Simulation summary

- ordered Ge₁.₅Si₁.₅N₄ (P6̄), S dopant on a N site (next to 3 Si), 1 out of 16: AM05 computed largest gap near E_F 2.599 eV, computed energy separation between the highest filled and lowest empty states 0.000 eV